Calculated properties

Q: What does r²SCAN+D3(BJ) give for Cd₂Ge₂PAs₃ (C2)?
A: The theoretical E_g (direct) is 0.341 eV.

Task: estimate the M11 result for Pb₂Cd₃SnS₆ (P3m1) (on the lattice of Pb2Cd3SnSe6) (remark: doubtful: a control may not isolate what it is meant to, or may not be quite as described).
Answer: theoretical E_g (direct) 5.482 eV and median optical transition energy 8.499 eV

Task: estimate the GW (G0W0 from HSE06) result for Cs₂La₂TeSe₃ (P3m1) (+3% biaxial strain in the (11-20) plane, other dimensions held).
Answer: theoretical E_g (direct) 3.404 eV

Q: What does GLLB-SC give for PbCd2Se3 (P3m1)?
A: The theoretical E_g (direct) is 2.028 eV.